Calculated properties

| Compound | Symmetry | Case | Theory | Result |
|---|---|---|---|---|
| Au$_{5}$Cu$_{3}$Sn$_{8}$ | P2/m, no. 10 | uniaxial strain ε = -1% along [001] | PBEsol | maximum distance from Au to its first-shell neighbors 2.900 Å; average lateral strain 0.286 % |
| NiAuSn8 | C222 | - | PBEsol | maximum distance from Au to its first-shell neighbors 2.897 Å |